First-principles data

## BaMo2O2(P2O7)2 (001) surface (P21/c), terminated by O (out of MoO2), with half a layer of O, half a layer of O2P2, half a layer of O, MoO (out of MoO2) and OP beneath
r2SCAN+U results
position of filled surface states above the valence band edge: 0.88 eV
depth of empty surface states below the conduction band minimum: 0.46 eV
direction-averaged surface stress (tensile positive): 0.7 N/m

## K2NaTlO3 (001) surface (P21/c), O-terminated, with 2 K beneath
DFT (r2SCAN) results
position of filled surface states above the valence band edge: 0.37 eV
direction-averaged surface stress (tensile positive): -0.5 N/m

## Rb2ZnH4 (010) surface (Pnma), H-terminated, with Rb2ZnH2 beneath
DFT (r2SCAN) results
position of filled surface states above the valence band edge: 0.16 eV
depth of empty surface states below the conduction band minimum: 0.34 eV
direction-averaged surface stress (tensile positive): 0.0 N/m

## trigonal potassium hexafluorogermanate (10-10) surface, K-terminated, with F beneath
DFT (r2SCAN) results
position of filled surface states above the valence band edge: 0.11 eV
direction-averaged surface stress (tensile positive): 0.2 N/m

## potassium hydride (KH) (Fm-3m), (210) surface plane, terminated by half a layer of KH, with KH beneath
DFT (r2SCAN) results
position of filled surface states above the valence band edge: 0.33 eV
direction-averaged surface stress (tensile positive): 0.2 N/m

## CaSn2O5 (010) surface (P-1), O-terminated, with O and Ca beneath
DFT (r2SCAN) results
position of filled surface states above the valence band edge: 1.23 eV
direction-averaged surface stress (tensile positive): -0.4 N/m

## Gd4Zr3O12 (P-1), (01-2) surface, ending in 2 O over O
DFT (r2SCAN) results
position of filled surface states above the valence band edge: 0.40 eV
direction-averaged surface stress (tensile positive): 1.7 N/m

## ordered Ba0.8Ca0.2S (10-14) surface (R-3m), S-terminated, with Ba, S and Ba beneath
r2SCAN+rVV10 results
position of filled surface states above the valence band edge: 1.05 eV
direction-averaged surface stress (tensile positive): -0.3 N/m

## o-MgB12C2 (101) surface, MgC2-terminated, with 4 B beneath
DFT (r2SCAN) results
position of filled surface states above the valence band edge: 0.31 eV
depth of empty surface states below the conduction band minimum: 1.08 eV
direction-averaged surface stress (tensile positive): -3.2 N/m

## Ba2La2NiTe2O12 (10-17) surface (R-3), terminated by half a layer of O, with O beneath
r2SCAN+U results
position of filled surface states above the valence band edge: 0.48 eV
depth of empty surface states below the conduction band minimum: 0.67 eV
direction-averaged surface stress (tensile positive): 1.2 N/m

## Mg3ReH7 (10-10) surface (P63/mmc), Mg2H3-terminated, with 4 H beneath
DFT (r2SCAN) results
position of filled surface states above the valence band edge: 0.11 eV
depth of empty surface states below the conduction band minimum: 0.11 eV
direction-averaged surface stress (tensile positive): 0.7 N/m

## Sr6Mg7H26 (010) surface (C2/m), terminated by half a layer of Mg2H16, with Sr6Mg5H10 beneath
DFT (r2SCAN) results
position of filled surface states above the valence band edge: 0.10 eV
direction-averaged surface stress (tensile positive): 0.9 N/m

## potassium dodecafluoro-closo-dodecaborate (K2B12F12) (C2/c), (010) surface plane, terminated by 2 F, with half a layer of K and 2 F beneath
DFT (r2SCAN) results
position of filled surface states above the valence band edge: 0.17 eV
direction-averaged surface stress (tensile positive): -0.1 N/m

## InGaO3 II (0001) surface, terminated by half a layer of GaO, with O beneath
DFT (r2SCAN) results
position of filled surface states above the valence band edge: 0.18 eV
direction-averaged surface stress (tensile positive): 3.0 N/m

## rubidium hydroxide (RbOH) (Cmc21), (110) surface plane, H-terminated, with O beneath
DFT (r2SCAN) results
position of filled surface states above the valence band edge: 0.16 eV
depth of empty surface states below the conduction band minimum: 0.45 eV
direction-averaged surface stress (tensile positive): 0.1 N/m

## rhombohedral LaCuO3 (10-11) surface, terminated by half a layer of LaO, with O beneath
DFT (r2SCAN) results
position of filled surface states above the valence band edge: 0.15 eV
direction-averaged surface stress (tensile positive): 0.8 N/m